DFT results

Q: What does r2SCAN+SOC give for orthorhombic K₃Ga₃As₄ in Pnna?
A: The spin splitting of the valence band is 0.00 meV, the valence-band spin-splitting strength αv is 0.00 eV Å, the CB spin splitting is 0.00 meV and the conduction-band spin-splitting coefficient α is 0.00 eV Å.

Task: estimate the r2SCAN meta-GGA result for La2Rh4ZnSb3 in P-4m2.
Answer: net spin moment 0.00 μ_B/atom

Task: estimate the r2SCAN+rVV10 result for trigonal RbAgAl₂Cl₈ in P3̄.
Answer: density-of-states mass of conduction electrons 0.47 m₀, conduction-band effective DOS at 300 K 8e+18 per cm³, E_CB2 − E_CB1 1.69 eV, mh* 7.6 m₀, effective hole mass for density of states calculations 12 m₀ and valence band effective density of states Nv at 300 K 1.1e+21 per cm³

Task: estimate the r2SCAN meta-GGA result for rhombohedral Cu₄Sn₇S₁₆ in R3m.
Answer: average Bader charge of Cu 0.60 e, average Bader charge of Sn 1.66 e and average Bader charge of S -0.88 e

Task: estimate the r2SCAN meta-GGA result for tetragonal Rh₂InSn in I4/mmm.
Answer: wavelength at the reflectance minimum 690 nm and reflectivity at the dip 47 %

Task: estimate the r2SCAN meta-GGA result for Y2Pd4GaSn3 in P-4m2.
Answer: bulk elastic modulus 110 GPa

Q: What does r2SCAN+U give for tetragonal Co₂FeF₆ in P4₂/mnm?
A: The Co 3d orbital occupancy per atom is 7.1, the barycentre of the filled part of the Co 3d band referenced to the valence band edge Ev is -3.43 eV, the Fe 3d orbital occupancy per atom is 6.1, the barycentre of the filled part of the Fe 3d band referenced to the valence band edge Ev is -3.22 eV, the F 2p orbital occupancy per atom is 5.7 and the barycentre of the filled part of the F 2p band referenced to the valence band edge Ev is -5.48 eV.

Task: estimate the r2SCAN shifted to the HSE06 gap result for tetragonal Ta₂FePtSn₂ in I4̄2d.
Answer: n∞ 4.19, electronic dielectric constant 17.6, refractive index at 589 nm 5.79, static electronic birefringence 0.026, 589 nm birefringence 0.183 and direct optical absorption onset E_onset at 1 μm⁻¹ 2.15 eV